DFT results

We ran ωB97M-V//ωB97X-D3(BJ) on gaseous NbO(OH)(OiPr)2 (name: hydroxodiisopropoxooxoniobium) and found that its Nb(4d) character of the attached electron's orbital at the anion's equilibrium geometry is 62 %, its O(2p) character of the attached electron's orbital at the anion's equilibrium geometry is 18 %, its Nb(5s) character of the attached electron's orbital at the anion's equilibrium geometry is 13 %, its fraction of the excess-electron orbital not spanned by the occupied free-atom shells at the anion equilibrium geometry is 4 % and its root-mean-square orbital radius r_rms of the excess electron (relaxed anion) is 1.7 Å.